DFT results

aqueous conversion of [Pt(CH2N5)2(H2O)2] (square planar, singlet, ligand bound by 2 ring N) to [Pt(CH2N5)(CH3N5)(OH)(H2O)] (square planar, singlet, ligand bound by 2 ring N, protonated at ring N), balanced by liquid water; ligand, in any protonation state: 5-aminotetrazolate by ωB97M-V/SMD//B3LYP-D4 with no outer waters (remark: not checked against measurements) -> standard Gibbs energy change at 25 °C -4.5 kJ/mol
the aqueous conversion of [Ti(C2H8O7P2)(OH)2(H2O)2]²⁺ (octahedral, singlet, ligand bound by 2 phosphoryl O, protonated at alcohol O and phosphoryl O ×4) to [Ti(C2H7O7P2)(OH)(H2O)3]²⁺ (octahedral, singlet, ligand bound by 2 phosphoryl O, protonated at alcohol O and phosphoryl O ×3), balanced by liquid water; ligand, in any protonation state: 1-hydroxyethane-1,1-diphosphonate by LC-ωPBE-D3(BJ)/SMD//B3LYP-D4 with no outer waters (remark: not checked against measurements) -> standard Gibbs energy change at 25 °C -10.2 kJ/mol
the aqueous conversion of [Pb(C2HO4)(H2O)2]⁺ (distorted seesaw, singlet, ligand bound by 2 carboxyl O, protonated at carboxyl O) to [Pb(C2HO4)(H2O)4]⁺ (square pyramidal, singlet, ligand bound by 1 carboxyl O, protonated at carboxyl O), balanced by liquid water; ligand, in any protonation state: oxalate by r²SCAN-D4/SMD//B3LYP-D4 with no outer waters (remark: not checked against measurements) -> standard Gibbs energy change at 25 °C 11.8 kJ/mol